Compound & Symmetry & System & Theory & Remark & Result \\
\hline
β-Si$_{3}$N$_{4}$(0001) with surface densities of 6.0 nm⁻² NH$_{2}$ and 6.0 nm⁻² NH, further modified by 1.3 nm⁻² of added HF & - & recoil ejection of HF from the surface, HF with no covalent bonds to the surface and its F 0.94 Å below the highest atom, kicked as a whole along the outward normal with 1.511 eV, 1.50 nm² cell, 0 K, single trajectory & r2SCAN molecular dynamics & may be off, as the trajectory didn't conserve energy well & gain in potential energy (at 14.8 fs) 0.20 eV; gain in potential energy (at 29.8 fs) 0.43 eV; gain in potential energy (at 46.3 fs) 0.61 eV; gain in potential energy (at 65.78 fs) 0.81 eV; gain in potential energy (at 88.13 fs) 0.91 eV; gain in potential energy (at 113.03 fs) 0.94 eV \\
SiHCl$_{3}$* dissociation into SiHCl$_{2}$* and Cl* on the Si-terminated (112) surface of tetragonal MoSi$_{2}$ with 14.5 preadsorbed F atoms per nm² & - & 1.24 nm² surface supercell & r2SCAN+rVV10//rev-vdW-DF2 & the same calculation in rev-vdW-DF2 missed its lab check on clean surfaces' barriers; the surface itself rearranges; the layer rearranges into a higher form than its reference, and a lower one may exist; an adsorbed state may be short-lived; the layer has a lower arrangement that the search missed; may include a further rebuilding of the surface & reverse activation barrier from the separately adsorbed products 2.99 eV \\
bare (111)-oriented rhodium surface & - & ordered monolayer of the amine C10H6F17N (R-NH2 → RNH2*, R = 1H,1H,2H,2H-perfluorodecyl), Γ = 2.68 molecules nm⁻², 1/cell & optB88-vdW on rev-vdW-DF2 geometries & this kind of calculation missed its lab check; such changes were mostly too negative; noisy by about 0.05 eV & change in work function on coating -1.41 eV \\
bare (111) slab of bixbyite-phase In$_{2}$O$_{3}$ & - & F atom (in ClF; bonded to Cl) of reacted ClF3 (split into ClF2 (on In and O) and F (on In)), surface concentration Γ = 0.56 nm⁻² & r2SCAN on r2SCAN+rVV10 geometries & other products may be lower & Bader charge of F (ground state) -0.44 e \\
amorphous In-Ga-Zn oxide (In:Ga:Zn = 1:3:2) & - & Ga atom (bonded to 4 O; 3.93 Å from the defect) at an O vacancy holding one H (charge -1; as H on metal; the missing O was bonded to 2 Ga and 1 Zn; nearest metals Ga at 1.5 Å, Ga at 1.6 Å, Zn at 2.0 Å, Ga at 3.5 Å and Zn at 3.5 Å) & r²SCAN & not checked against measurements; a learned potential made the glass; metals trap two of the electrons, and in HSE06 such forms are almost never as stable as charge +1; without the cell's charged background, about 0.2 eV higher per unit of positive charge; with the core hole its sign may differ & initial-state Ga 1s binding-energy shift (relative to its element's mean in the defect-free film) 0.05 eV; initial-state Ga 1s binding-energy shift (relative to the same atom without the defect) -0.06 eV \\
α-cristobalite SiO2(101) with 4.9 single silanols per nm² & - & reaction O-SiH2(NEt2)* + NH3 → O-SiH(NH2)(NEt2)* + H2 (co-reactant's ligand exchange; following O-H* + SiH2(NEt2)2 → O-SiH2(NEt2)* + HNEt2; the grafted Si is bonded to one O of the surface), 1.63 nm² cell & r2SCAN+rVV10 & - & zero-point correction to the activation barrier (from the adsorbed state) -0.09 eV; zero-point correction to the transition-state energy (relative to the separated reactants) 0.02 eV; zero-point correction to the adsorption energy before reaction 0.10 eV; zero-point correction to the reaction energy (from the separated reactants to the separated products) -0.14 eV \\
pristine amorphous InGaZnO$_{4}$ & - & band of the antisymmetric C-H stretch of CH3 bonded to Ga (2 modes per cell) at the reacting site before the step AlMe2* → AlMe* + Me* (earlier: AlMe3 monomer dissociates at its bond to Me), 1.2 nm² supercell & rev-vdW-DF2 & one small patch, and a learned potential made the glass & mean length of the stretching bonds 1.100 Å \\
aqueous half-reaction [SbF4(OH)2]⁻ + 2 H⁺ + 2 e⁻ ⇌ [SbF4(H2O)]⁻ + H2O & - & - & PBE0-D3(BJ)/SMD//B3LYP-D4 with 12 explicit outer waters & the method's mean absolute error on like measurements is 0.19 V & standard reduction potential vs SHE 0.62 V \\
Si & P6$_{3}$/mmc, No. 194 & hexagonal-diamond structure, in shear on (0001) along [1-100], other stresses relaxed & RPBE & - & true shear stress (at 1.4% shear strain) 0.69 GPa; true shear stress (at 3.5% shear strain) 1.73 GPa; true shear stress (at 7% shear strain) 3.42 GPa; true shear stress (at 10.5% shear strain) 5.04 GPa; true shear stress (at 14% shear strain) 6.51 GPa; true shear stress (at 17.5% shear strain) 7.67 GPa \\
non-crystalline In-Ga oxide of metal composition In:Ga = 3:1 & - & O atom (bonded to 2 In and 2 Ga; 2.74 Å from the defect) at an O vacancy (charge +2; the missing O was bonded to 3 In; nearest metals In at 2.4 Å, In at 2.6 Å, In at 2.8 Å, In at 2.8 Å and Ga at 2.9 Å) & HSE06 on r2SCAN geometries & such values missed their lab check; a learned potential made the glass & quadrupole coupling C_Q of ¹⁷O 4.51 MHz \\
organosilicate glass (SiCOH) with CH3/Si = 1/3 (Si$_{30}$C$_{10}$O$_{55}$H$_{30}$ model) & - & reaction Si-CH3 + HBr → Si-Br + CH4 of one molecule with one Si-CH3 bond, transition state for one representative 1.83 Å Si–C bond, attacked Si coordinated by 3 O and 1 C, leaving C by 3 H and 1 Si at 110°, 111° and 111° to that bond & r2SCAN+rVV10 & the glass is a bond-switching model & imaginary wavenumber with the rest of the glass held still 396 cm-1; distance from the attacked Si to the leaving C 2.17 Å; distance from the attacked Si to the molecule's Br 3.03 Å; distance from the molecule's Br to the transferred H 1.92 Å; distance from the leaving C to the transferred H 1.26 Å \\
Ru(0001) slab with an ordered (2×2) overlayer of O adatoms in threefold hcp positions (¼ monolayer) & - & surface Ru atom (bonded to 9 Ru, and to Cl and Si of the adsorbate; 1.2 Å below the adsorbate-free surface's top heavy atom) beside the adsorbed product of the step Si2Cl6 → SiCl3* + SiCl3* (SiCl3 = trichlorosilyl), surface concentration Γ = 0.99 nm⁻² & RPBE ΔSCF on r2SCAN+rVV10 geometries & its lab check passed, but had no case like this; the product may have lower forms & core-level Ru 3d5/2 binding energy (from the Fermi level, calibrated to one measured line) 279.78 eV; core-level Ru 3d5/2 binding-energy shift (relative to the substrate's own line) -0.22 eV \\